Computed values

A (110)-oriented surface of L10 NiZn (11.3 Å thick layer) was studied in DFT-PBE, where its electronic DOS in a window of about ±0.2 eV centered on the Fermi energy equals 0.390 states/eV per atom.
A (110) film of InTe (t ≈ 11 Å, outermost In atoms replaced with Ge) was studied in DFT-PBEsol, where its vacuum work function equals 4.46 eV.
In the lab, BaSnO3 (Pm-3m) shows a = 4.12 Å (perovskite) and a density of 7.23 g/cm³ (cubic, calculated from lattice constant). cubic BaSnO$_{3}$ was studied in DFT (r2SCAN), where its lattice parameter a equals 4.135 angstrom, its density ρ equals 7.139 g cm⁻³, its average nearest-neighbour interatomic distance equals 2.239 angstrom and its average distance d$_{avg}$ from Ba to the 12 nearest atoms equals 2.924 angstrom.
Mo$_{3}$SeS$_{5}$ (space group Cm, No. 8) was studied in vdW-DF-cx (remark: doubtful), where its electron effective mass m* equals 0.90 m₀.
A sheet of Pt2S2TeSe was studied in DFT-PBEsol (remark: doubtful), where its E$_{vac}$ − E$_{VBM}$ equals 6.21 eV.
A (010)-oriented surface of FeB-type TiSi (space group Pnma, No. 62) (3.6 Å thick layer) was studied in DFT-PBEsol, where its electronic DOS in a window of about ±0.2 eV centered on the Fermi energy equals 0.865 states/eV per atom.
A (010)-oriented surface of Ti$_{6}$CN$_{5}$ (space group C2/m, No. 12) (4.5 Å thick layer) was studied in DFT-PBE, where its electronic DOS in a window of about ±0.2 eV centered on the Fermi energy equals 0.420 states/eV per atom.
Within DFT-PBEsol, Bi substituting for S (next to 3 Rh) in a sheet of SbRhS4 (4.17% Bi) is found to have an out-of-plane distance between the outermost atoms of 3.521 angstrom, an average distance from the dopant site to its 3 nearest neighbors of 2.731 angstrom and a relative change in area per atom of -1.685 %.